Ba4CeMn3O12 (space group R-3m), N at the O position (NO) (6-fold site), on 1 of 36 sublattice sites | PBEsol (remark: not the ground state) | lattice constant a 5.754 Å | lattice constant c 28.68 Å | mean distance from the doped site to its 2 nearest neighbours 1.820 Å | change in volume per atom 0.108 %
Sr2IrNiO6 (space group I4/m), Lu substituting for Sr, 1 in 8 | r2SCAN | lattice constant a 5.480 Å | lattice constant c 7.949 Å | mean distance from the doped site to its 12 nearest neighbours 2.653 Å | change in volume per atom -1.085 %
Sc5Ti3N8 (space group R-3m), Ta at the Sc position (TaSc) (site 3 of 3), on 1 of 10 sublattice sites | r2SCAN | lattice constant a 6.185 Å | lattice constant c 15.19 Å | mean distance from the doped site to its 6 nearest neighbours 2.180 Å | change in volume per atom -0.481 %
NbO (niobium monoxide) (space group Pm-3m), W at the Nb position (WNb), 8.33% W doping | r2SCAN | lattice constant a 4.208 Å | mean distance from the doped site to its 4 nearest neighbours 2.073 Å | change in volume per atom -0.700 %
ilmenite-type lithium niobate (space group R-3), Te at the Nb position (TeNb), on 1 of 8 sublattice sites | r2SCAN | lattice constant a 5.230 Å | lattice constant c 14.22 Å | mean distance from the doped site to its 6 nearest neighbours 2.040 Å | change in volume per atom 0.756 %
Ge2Bi2Te5 (space group R3m), Al at the Ge position (AlGe) (site 2 of 2), on 1 of 8 sublattice sites | r2SCAN+rVV10 | lattice constant a 4.254 Å | lattice constant c 54.19 Å | mean distance from the doped site to its 3 nearest neighbours 2.776 Å | change in volume per atom -0.649 %
W2Mo3S5Se5 (space group Cm) | r2SCAN+D3(BJ) | lattice constant a 12.89 Å | lattice constant b 3.235 Å | lattice constant c 14.54 Å | density 6.962 g/cm³ | mean distance to the nearest neighbour 2.440 Å | β of the conventional cell 107.7 °
AgVO3 (silver metavanadate) (space group P1) | r2SCAN | lattice constant a 3.553 Å | lattice constant b 8.011 Å | lattice constant c 9.222 Å
Lu2ScAlO6 (space group C2/m), Zr at the Sc position (ZrSc), on 1 of 4 sublattice sites | HSE06 | lattice constant a 9.282 Å | lattice constant b 5.348 Å | lattice constant c 5.374 Å | mean distance from the doped site to its 6 nearest neighbours 2.132 Å | change in volume per atom 0.942 %
Zn2Si3O8 (space group C2/m) | PBEsol | lattice constant a 11.46 Å | lattice constant b 2.760 Å | lattice constant c 9.563 Å
NiMn6Pd (space group Pmm2) | PBEsol (remark: doubtful) | lattice constant a 2.530 Å | lattice constant b 8.078 Å | lattice constant c 4.301 Å | density 9.347 g/cm³ | mean distance to the nearest neighbour 2.421 Å | mean distance from Ni to its 12 nearest neighbours 2.522 Å
Sc2ZnVO6 (space group P1), N at the O position (N_O) (site 3 of 6), on 1 of 18 sublattice sites | HSE06 | lattice constant a 5.260 Å | lattice constant b 5.244 Å | lattice constant c 5.557 Å | mean distance from the doped site to its 4 nearest neighbours 2.064 Å | change in volume per atom 1.007 %
Cr5B2P (space group Fmmm), Sb substituting for Cr (9-fold site), 1 in 20 | r2SCAN | lattice constant a 7.822 Å | lattice constant b 7.887 Å | lattice constant c 10.40 Å | mean distance from the doped site to its 9 nearest neighbours 2.531 Å | change in volume per atom 3.129 %
In4Ga4SSe7 (space group P1) | r2SCAN+D3(BJ) | lattice constant a 3.866 Å | lattice constant b 6.712 Å | lattice constant c 16.88 Å
MgZn7S7Se (space group P3m1) | r2SCAN | lattice constant a 3.856 Å | lattice constant c 25.26 Å
InAl2N3 (space group R3), Cd at the Al position (CdAl) (site 2 of 2), on 1 of 8 sublattice sites | r2SCAN | lattice constant a 5.641 Å | lattice constant c 16.26 Å | mean distance from the doped site to its 4 nearest neighbours 2.190 Å | change in volume per atom 3.607 %